Computed values

Calculations on the isolated neutral Be–Ti diatomic system (lowest electronic state found) with scalar-relativistic r²SCAN yield an ε_HOMO(R = 1.3 Å) of -4.81 eV, an ε_HOMO(R = 1.4 Å) of -4.76 eV, an ε_HOMO(R = 1.5 Å) of -3.54 eV, an ε_HOMO(R = 1.6 Å) of -3.46 eV, an ε_HOMO(R = 1.8 Å) of -3.45 eV and an ε_HOMO(R = 2 Å) of -3.61 eV.
Calculations on SiMe3(OH) adsorbed on Si(111), with one H on each top Si atom (coverage 0.87 per nm², intact) with r²SCAN+rVV10 yield a surface distortion energy of 0.00 eV, a deformation energy of the adsorbate of 0.00 eV, an interaction energy (E_int) of the distorted fragments, adsorbate and surface of -0.27 eV and an E_c^nl contribution to E_ads of -0.21 eV.
Calculations on charge-compensated Gd-doped tetragonal ZrO2 (P42/nmc) with Gd on 6.25% of cation sites and vacancies on 1.56% of O sites (stress-free, one quasi-random Zr30Gd2O63 cell) with HSE06 (remark: the same calculation in r2SCAN+rVV10 missed its lab check) yield a tr(ε^S)/3 (static, relative) of 44.6, a lowest eigenvalue of the clamped static dielectric tensor of 21.3, an ε_2^S (static, ε_1^S ≤ ε_2^S ≤ ε_3^S, principal values) of 55.3 and a largest principal static ε_r at constant strain of 57.1.
With r²SCAN-D4//ωB97X-D3(BJ), we obtain for the gas-phase silylation SiH(N(CH3)2)3 + SiH4 → CH3N(CH3)SiH(SiH3)N(CH3)CH3 + HN(CH3)2 (remark: not checked against measurements) an enthalpy of reaction at 298 K of 78.1 kJ/mol.
Calculations on a free-standing (110) film of 8 cation layers cut from polar orthorhombic (Pmn21) HfO2 (indexed on a 3.4 × 5.1 × 3.8 Å cell, bare) with PBEsol on r²SCAN+rVV10 geometries (remark: not checked against measurements) yield a surface energy σ (mean of both faces) of 1.33 J m-2, an energy measured from that of the bulk P21/c monoclinic structure of 358.0 meV per cation, a bulk energy of the parent phase with respect to monoclinic P21/c bulk of 115.1 meV per cation and an absolute difference in E_vac between the top and bottom surfaces of 0.01 eV.
With r2SCAN, we obtain for a Zn atom (bonded to 4 O; 3.41 Å from the defect) at interstitial H (charge -1; as H on metal; nearest metals In at 1.8 Å, In at 1.9 Å, Zn at 2.9 Å, In at 3.0 Å and Zn at 3.4 Å) in amorphous In-Zn oxide (In:Zn = 2:1) (remark: such values missed their lab check; a learned potential made the glass; usually not the lowest form at this charge) a ⁶⁷Zn NMR quadrupolar coupling parameter C_Q of 17.1 MHz and a quadrupolar asymmetry parameter η_Q of 0.58.
Calculations on copper at a Σ5 coincidence-site-lattice symmetric tilt boundary in fcc Al, (310) plane and [001] tilt axis (interstitial, 3.96 solute atoms per nm²) with r2SCAN yield a minimum Cu–Al separation of 2.42 Å and a segregation-induced normal expansion of the grain boundary, relative to the undecorated boundary of 0.39 Å.
With r2SCAN, we obtain for an In atom (bonded to 5 O at 2.04 to 2.37 Å) in InGaZnO4 quenched into the amorphous state at 3 K ps⁻¹ (defect-free, quenched sample 1) (remark: such values missed their lab check, which had only other elements; a learned potential made the glass) an indium-115 quadrupolar coupling C_Q of -318 MHz and a quadrupolar asymmetry parameter η_Q of 0.71.
Calculations on the reaction SiF2CH3* → CH3* + SiF2* on Si-terminated CoSi2(111) with r²SCAN+rVV10//rev-vdW-DF2 (remark: the same calculation in rev-vdW-DF2 missed its lab check) yield a forward barrier E_a,fwd, referenced to the adsorbed reactant of 0.65 eV.
With B2GP-PLYP-D3(BJ)//ωB97X-D3(BJ), we obtain for gaseous WH2Cl2 (name: dichlorodihydridotungsten) (remark: not checked against measurements) a vertical IP of 8.37 eV, an IE_ad of 8.08 eV, an EA_vert of 1.32 eV, an electron affinity (adiabatic) of 1.70 eV and a VDE (anion) of 2.13 eV.
With DLPNO-CCSD(T)/CBS//B3LYP-D4 plus ωB97M-V/SMD solvation, we obtain for the aqueous oxidation of the Si-H bond of Si(OH)2F-H by H2O2 (3 further explicit waters, etchant at 1 mol/L, multistep oxidation) (remark: this method missed its lab check) a relative Gibbs energy of the pre-reactive complex (25 °C, separated reactants as zero) of 20.5 kJ/mol, a ΔG(separated reactants → TS1) for Si-O formation with 2 H transfers at 25 °C of 76.4 kJ/mol, a Gibbs free energy change for forming the intermediate adduct from the separated reactants at 25 °C of 61.1 kJ/mol, a Gibbs energy of the second transition state relative to the separated reactants (H-O forms, Si-H breaks, O-O breaks and 2 H transfers, 25 °C) of 108.6 kJ/mol and a ΔG of the product complex vs. separated reactants (25 °C) of -441.9 kJ/mol.
Calculations on Al-site C complexed with Al-site C (C_Al–C_Al) in alpha-alumina (R-3c, #167) (charge -2) with r2SCAN (remark: such values missed their lab check) yield an initial-state O 1s BE shift vs. the perfect crystal (avg. of 2 atoms, 1.7 Å from defect center) of 0.21 eV, an initial-state O 1s BE shift vs. the perfect crystal (avg. of 2 atoms, 1.9 Å from defect center) of 1.28 eV, an initial-state O 1s BE shift vs. the perfect crystal (avg. of 2 atoms, 2.7 Å from defect center) of -2.26 eV, an initial-state O 1s BE shift vs. the perfect crystal (avg. of 2 atoms, 3.0 Å from defect center) of -1.65 eV and an initial-state O 1s BE shift vs. the perfect crystal (avg. of 2 atoms, 3.2 Å from defect center) of -2.04 eV.